{"compound": "MgMnAlS4", "space_group": "Imma", "method": "r2SCAN", "nearest neighbours (Al–S) [Å]": 2.39, "nearest neighbours (Mg–S) [Å]": 2.41, "nearest neighbours (Mn–S) [Å]": 2.42}
{"compound": "Ni4PtZn3", "space_group": "#51", "method": "r2SCAN", "mean Bader charge (Ni) [e]": -0.05, "mean Bader charge (Pt) [e]": -0.79, "mean Bader charge (Zn) [e]": 0.33}